Ga2Ta3Zr (Fmm2)
functional: PBEsol
enthalpy of formation: -0.33 eV atom⁻¹

O5PRu2 (I4_1/amd)
functional: MACE-MPA-0 (machine-learned potential)
enthalpy of formation: -1.33 eV atom⁻¹

HoCuPb (P63mc)
functional: r2SCAN
enthalpy of formation: -0.58 eV atom⁻¹

As3Ge2Mg2P (C2)
functional: PBEsol+D3
enthalpy of formation: -0.26 eV atom⁻¹

Al3AsGaPSb2 (Cm)
functional: TM
enthalpy of formation: -0.20 eV atom⁻¹

Ag5Cu2FePd (Fmm2)
functional: MACE-MPA-0 (machine-learned potential)
enthalpy of formation: 0.11 eV atom⁻¹

HfTi2SiO8 (Imm2)
functional: SevenNet-0 (machine-learned potential)
enthalpy of formation: -3.01 eV atom⁻¹

PtSe8SnTi2 (C2/m), nanosheet, 1 monolayer
functional: rev-vdW-DF2
remark: doubtful: it includes the strain energy of another functional's geometry
enthalpy of formation: -0.57 eV atom⁻¹

Al2CV3 (P4_132)
functional: optB88-vdW
remark: doubtful: it includes the strain energy of another functional's geometry
enthalpy of formation: -0.42 eV atom⁻¹

MgP2Zn2 (P-3m1)
functional: LAK
remark: doubtful: it includes the strain energy of another functional's geometry
enthalpy of formation: -0.46 eV atom⁻¹

TiMnSb (P4/nmm)
functional: PBEsol
enthalpy of formation: -0.37 eV atom⁻¹

WRh3Al2 (P4/mmm)
functional: HSE06
remark: doubtful: it includes the strain energy of another functional's geometry
enthalpy of formation: -0.95 eV atom⁻¹

AsSc2 (P4/nmm)
functional: HSE06
remark: doubtful: it includes the strain energy of another functional's geometry
enthalpy of formation: -1.10 eV atom⁻¹

CaCuY2 (P4/mmm)
functional: r2SCAN+SOC
remark: doubtful: it includes the strain energy of another functional's geometry
enthalpy of formation: -0.06 eV atom⁻¹

Ba2CuSr2 (P4/mmm)
functional: PET-OMAD-S (machine-learned potential)
enthalpy of formation: 0.03 eV atom⁻¹

GeIr2SiTi2 (P-6m2)
functional: HSE06
enthalpy of formation: -0.92 eV atom⁻¹

CsP2S7V (C2)
functional: HSE06
enthalpy of formation: -0.80 eV atom⁻¹

B4C4CaSr (I422)
functional: RPA@r2SCAN
enthalpy of formation: -0.39 eV atom⁻¹

YNiAl2 (Cmmm)
functional: r2SCAN
enthalpy of formation: -0.62 eV atom⁻¹

HfO7V2 (Pa-3)
functional: optB88-vdW
remark: doubtful: it includes the strain energy of another functional's geometry
enthalpy of formation: -2.94 eV atom⁻¹

HfAu4Hg (C2/m)
functional: PBEsol
enthalpy of formation: -0.31 eV atom⁻¹

Mg4IrPtAl2 (P-6m2)
functional: rev-vdW-DF2
remark: doubtful: it includes the strain energy of another functional's geometry
enthalpy of formation: -0.57 eV atom⁻¹

ClI2Rh (C2/m), nanosheet, 1 monolayer
functional: r2SCAN
remark: doubtful: it includes the strain energy of another functional's geometry
enthalpy of formation: -0.63 eV atom⁻¹

Li2Se2SiTe2Zn (C2)
functional: PET-MAD-S 1.6+D3(BJ) (machine-learned potential)
enthalpy of formation: -0.80 eV atom⁻¹

Al4ScY5 (P4/mmm)
functional: r2SCAN+SOC
remark: doubtful: it includes the strain energy of another functional's geometry
enthalpy of formation: -0.36 eV atom⁻¹

Bi3Sr2 (Pnna)
functional: HSE06
remark: doubtful: it includes the strain energy of another functional's geometry
enthalpy of formation: -0.79 eV atom⁻¹

Na10CuAgAs4 (P2/m)
functional: r2SCAN
enthalpy of formation: -0.49 eV atom⁻¹

I6KRb2Tl3 (C2/m)
functional: PET-OMAD-S (machine-learned potential)
enthalpy of formation: -1.15 eV atom⁻¹

GeRu2Ta (I4/mmm)
functional: HSE06
remark: doubtful: it includes the strain energy of another functional's geometry
enthalpy of formation: -0.57 eV atom⁻¹

Al2HfMgO6 (R3)
functional: MACE-MPA-0 (machine-learned potential)
enthalpy of formation: -3.20 eV atom⁻¹

Hf3TaS2Te5Se (Pm)
functional: r2SCAN+D3(BJ)
enthalpy of formation: -1.09 eV atom⁻¹

CuRhSnTi (F-43m)
functional: r2SCAN+SOC
remark: doubtful: it includes the strain energy of another functional's geometry
enthalpy of formation: -0.48 eV atom⁻¹